compound  space group  functional  Ba 5p PDOS per atom integrated over occupied states  Ba 5p-band center vs. VBM (occupied states) [eV]  Au 5d PDOS per atom integrated over occupied states  Au 5d-band center vs. VBM (occupied states) [eV]  Sb 5s PDOS per atom integrated over occupied states  Sb 5s-band center vs. VBM (occupied states) [eV]
BaAuSbSe$_3$  P2$_1$/m  r2SCAN+rVV10  6.0  -13.30  9.7  -3.68  2.0  -8.58